First-principles data

Li2SnI6 (P-31m) by r2SCAN+rVV10 => magnetic moment per atom 0.00 μB per atom
NbFe3Ni12 (P4/mmm) by DFT-r2SCAN (remark: the magnetic order is undecided) => magnetic moment per atom 0.00 μB per atom
Cu8Mg4Ge4Te15Se (Cm) by HSEsol => magnetic moment per atom 0.00 μB per atom
In8MoAs7S32 (I-4) by r2SCAN+rVV10 (remark: the magnetic order is undecided) => magnetic moment per atom 0.02 μB per atom
ZrTi2O (Cc) by DFT-r2SCAN => magnetic moment per atom 0.00 μB per atom
Mg32Si15Sb (Im-3m) by r2SCANh => magnetic moment per atom 0.00 μB per atom
Ti(CO3)2 (P21/c) by r2SCANh => magnetic moment per atom 0.00 μB per atom
RbPaO3 (Pm-3m) by r2SCAN+rVV10 => magnetic moment per atom 0.00 μB per atom
Sc5N4 (C2/m) by DFT-PBEsol => magnetic moment per atom 0.00 μB per atom
Rb2ZnSnS4 (I-4) by DFT-r2SCAN => magnetic moment per atom 0.00 μB per atom
Sr2Mg2P3 (C2/m) by r2SCAN+rVV10 => magnetic moment per atom 0.00 μB per atom
UAl2Ge (P4/mmm) by DFT-r2SCAN => magnetic moment per atom 0.00 μB per atom
calcite-type indium orthoborate by r2SCANh => magnetic moment per atom 0.00 μB per atom
GaSiO3 (C2/c) by DFT-r2SCAN => magnetic moment per atom 0.00 μB per atom
Zn7Pt(O2)8 (R-3) by DFT-r2SCAN => magnetic moment per atom 0.00 μB per atom
CaAg8Cd3Si4Te8Se8 (C2) by r2SCAN+rVV10 => magnetic moment per atom 0.00 μB per atom